According to r2SCAN+D3(BJ), RhNbO4 (#13) has a m_h* (harmonic average over directions) of 1.532 mₑ.
At the r2SCAN+D3(BJ) level, In2SeS (Imm2) shows a m_h* (harmonic average over directions) of 0.292 mₑ.
According to HISS, a sheet of Mg2MnCl6 (C2/m) (1 layer) has a m_h* (harmonic average over directions) of 1.197 mₑ and a maximum spin magnetic moment on a single atom of 4.640 μ_B.
At the r2SCAN level, ordered Mg0.5Cd0.5Te (#43) shows a m_h* (harmonic average over directions) of 0.347 mₑ.
According to PBEsol, Mg3Sc2SiO8 (Cm) has a m_h* (harmonic average over directions) of 2.160 mₑ.
At the EV93 level, LaTlI (#164) shows a m_h* (harmonic average over directions) of 0.577 mₑ.
According to HSE06, ordered Al0.75Ga0.25P0.5As0.5 (#2) has a m_h* (harmonic average over directions) of 0.212 mₑ and a mixing enthalpy with respect to P21/m Ga2PAs and P21/m Al2PAs of -5.192 meV per atom.
According to OFR2, ordered SrPbSTe0.75Se0.25 (#160) has a m_h* (harmonic average over directions) of 0.520 mₑ.
According to r2SCAN, a sheet of HfSSe (C2/m) (2 layers) has a m_h* (harmonic average over directions) of 0.213 mₑ.
At the v2-sregTM level, ScInSnF6 (P3) shows a m_h* (harmonic average over directions) of 3.917 mₑ.
At the r2SCAN level, RbNbCl6 (R-3) (remark: doubtful) shows a m_h* (harmonic average over directions) of 2.825 mₑ.
According to HSE06, ordered In0.6Ga0.4As0.4Sb0.6 (#119) (remark: doubtful: the gap is so narrow that the bands may be inverted) has a m_h* (harmonic average over directions) of 0.041 mₑ.
According to rVV10, ordered Hf0.75Zr0.25S0.5Se1.5 (#6) has a m_h* (harmonic average over directions) of 0.531 mₑ, a polycrystalline shear modulus in the Voigt-Reuss-Hill approximation of 23.11 GPa, an E_Hill of 57.08 GPa and a Poisson's ratio (Voigt–Reuss–Hill average) of 0.235.
At the r2SCAN+D3(BJ) level, Ca4S3OCl4 (#5) (remark: doubtful) shows a m_h* (harmonic average over directions) of 2.167 mₑ.
According to TASK, Sr2HgAsSb (#36) has a m_h* (harmonic average over directions) of 0.370 mₑ.
At the r2SCAN level, Pb3TeO4I2 (#38) (remark: doubtful) shows a m_h* (harmonic average over directions) of 0.839 mₑ.